DFT results

crystal  system  functional  remark  result
bare C54-TiSi2(001)  reaction C2H5O* → C2H4O + H* at a full inhibitor layer of ethanol (bound by EtOH → C2H5O* + H*; 5.1 per nm²), 1.57 nm² cell  r²SCAN+rVV10  the slab has a lower form  dTS(C–H) of the bond cleaved in the reaction 1.88 Å; lower limit on the imaginary-mode wavenumber at the TS 284 cm-1
amorphous Si3N4 with 4.3 NH2 and 4.3 NH per nm², carrying the product of N-H* + MoO2(acac)2 → N-MoO2(acac)* + Hacac  reaction MoO2(acac)* + H2 → MoHO2* + Hacac, 2.33 nm² supercell  r²SCAN+rVV10  one patch of a glass that a learned potential made; the precursor's own reaction is doubtful; the reference surface relaxed to a lower form; the slab has a lower form  QTAIM charge of the reacting Mo atom at the transition state 2.55 e